Calculated properties

With DFT (PBEsol), we obtain for rutile TiO2 ((100) film at -1% biaxial strain, space group Pnnm) (remark: not checked against measurements; its symmetry isn't settled) a lowest zone-center optical phonon frequency of the 24-atom cell without LO-TO splitting of 15 cm^-1 and a highest optic-mode wavenumber at the Brillouin-zone centre (cell of 24 atoms, LO–TO splitting omitted) of 800 cm^-1.
With r²SCAN+rVV10, we obtain for the reaction O-H* + Mo(PhEt)2 → O-Mo(PhEt)(PhEt·H)* (Mo(PhEt)2 = bis(ethylbenzene)molybdenum) on a-SiO2 with a surface OH coverage of 4.1 per nm² (1.45 nm² cell) (remark: this method missed its lab check on barriers; a lower path may exist; an approximate top, which may be no true saddle; one patch of a glass that a learned potential made; the slab has a lower form) an activation energy Ea referenced to the adsorbed state of 1.15 eV and a saddle-point energy relative to the isolated reactants of -0.10 eV.
With LAK on r²SCAN geometries, we obtain for an O atom (bonded to 2 In, 1 Ga and 1 Zn at 1.86 to 2.33 Å) in a-InGaZnO (In:Ga:Zn = 2:2:1) (defect-free, quenched sample 2) (remark: such values missed their lab check; a learned potential made the glass) a ¹⁷O NMR quadrupolar coupling parameter C_Q of -2.64 MHz.
Calculations on an O atom (bonded to 4 In at 2.08 to 2.56 Å) in amorphous InGaZnO4 with a low mass density of 4.75 g cm⁻³ (defect-free, quenched sample 1) with r²SCAN with semicore states (remark: such values missed their lab check; a learned potential made the glass) yield a ¹⁷O NMR quadrupolar coupling parameter C_Q of 2.14 MHz.
Calculations on the Al adatom on Al/Cu-terminated C2/m CuAl(100) (ideal cut, lowest-energy termination, cell with β = 125°) with DFT (r2SCAN) (remark: not checked against measurements; this ideal face wouldn't be stable in equilibrium) yield an effective energy of formation at 300 °C with respect to the bulk stoichiometric crystal of 0.40 eV.
Calculations on the reaction Si2H6* → 2 SiH3* on Si-terminated C54-TiSi2(111) with r²SCAN+rVV10//rev-vdW-DF2 (remark: the same calculation in rev-vdW-DF2 missed its lab check; no saddle, as the path falls straight to the products) yield a proposed-path barrier height above the adsorbed initial state of 0.32 eV and a maximum energy along the proposed reaction path, relative to the gas-phase reactant of -0.29 eV.
Calculations on the transfer of SiCl from adsorbed cyclo[C(CH2CH3)(SiCl)CHCHCHCH] to the (Ni,Si)-terminated (111) face of NiSi to leave an adsorbed EtCp ligand with r²SCAN+rVV10//rev-vdW-DF2 (remark: the same calculation in rev-vdW-DF2 missed its lab check; the surface itself rearranges) yield a reaction barrier measured from the adsorbed reactant of 0.68 eV.
Calculations on a surface Hf atom (bonded to 5 O, and to 2 O of the adsorbate; 0.9 Å below the adsorbate-free surface's top heavy atom; one of 2 alike) beside reacted O3 (split into O2 (on Hf) and O (on Hf and O)) on HfO2(001) (monoclinic, clean surface) (coverage 0.95 per nm²) with PBEsol ΔSCF on r²SCAN+rVV10 geometries (remark: its lab check passed, but had no case like this; the surface is metastable, as it has a lower form; other products may be lower; less sure for a transition metal in a compound) yield a Hf 4f7/2 binding energy shift relative to the substrate peak of 0.08 eV.
With r²SCAN ΔSCF, we obtain for a Zn atom (with a share of the trapped electrons; neighbours O at 1.98, 2.00 and 2.02 Å; nearest metal Zn at 2.52 Å; 1.86 Å from the defect) at an O vacancy (charge 0; the missing O was bonded to 4 Zn; nearest metals Zn at 1.5 Å, Zn at 1.8 Å, Zn at 1.9 Å, Zn at 3.2 Å and Zn at 3.3 Å) in a-InGaZnO (In:Ga:Zn = 1:1:4) (remark: not checked against measurements; a learned potential made the glass) a Zn 2p BE shift vs. mean Zn BE of the defect-free film of -0.10 eV.
Calculations on a free-standing (010) slab of antipolar orthorhombic (Pbca) Hf0.5Zr0.5O2 with 6 cation layers (indexed on a 10.0 × 5.2 × 5.1 Å cell, Hf and Zr in alternate planes, in-plane lattice relaxed, with areas as cut, bare) with r²SCAN+rVV10 (remark: this method missed its lab check) yield an interlayer relaxation between cation layers 1 and 2 relative to the bulk (numbered from the surface with the higher vacuum level) of -4.3 %, an interlayer relaxation between cation layers 2 and 3 relative to the bulk (numbered from the surface with the higher vacuum level) of 0.1 %, an interlayer relaxation between cation layers 3 and 4 relative to the bulk (numbered from the surface with the higher vacuum level) of -0.5 %, an interlayer relaxation between cation layers 4 and 5 relative to the bulk (numbered from the surface with the higher vacuum level) of 0.4 % and an interlayer relaxation between cation layers 5 and 6 relative to the bulk (numbered from the surface with the higher vacuum level) of -3.3 %.
Calculations on the complex formed by a C vacancy and a substitutional Ti impurity at the Si site in 4H-carborundum (4H polytype, charge +1, spin 1/2, on the hexagonal site of C and the quasi-cubic site of Si, about Cs symmetry, nucleus: C with 4 Si at 1.86 to 1.89 Å, 3.64 Å from the atom with the most spin, mean of 2 alike) with hybrid DFT (HSE06) yield an isotropic HFCC for ¹³C of 10.6 MHz, a dipolar part of the ¹³C hyperfine interaction, (A∥ − A_iso)/2 of 2.59 MHz, a Voronoi spin population of the atom of 0.027 electrons, an integrated s spin density inside the atomic PAW sphere of 0.002 electrons and an atomic p spin population ρp (PAW sphere) of 0.012 electrons.
Calculations on an O atom (bonded to 1 In, 1 Ga and 2 Zn; 3.82 Å from the defect) at interstitial H (charge -1; as H on metal; nearest metals In at 1.8 Å, Zn at 1.9 Å, In at 2.7 Å, Zn at 2.8 Å and Zn at 3.6 Å) in a-InGaZnO (In:Ga:Zn = 5:1:3) with DFT (r2SCAN) (remark: such values missed their lab check; a learned potential made the glass; usually not the lowest form at this charge; the sign means little, as η is near 1) yield a ¹⁷O NMR quadrupolar coupling parameter C_Q of 2.40 MHz and an EFG asymmetry parameter η of 0.90.